r2SCAN+rVV10 predicts that mackinawite (iron monosulfide) (remark: without LO-TO splitting) has a top optical phonon of 353 cm⁻¹.

r²SCAN predicts that La3 O24 Y13 [P1, #1] (remark: without LO-TO splitting) has a top optical phonon of 580 cm⁻¹.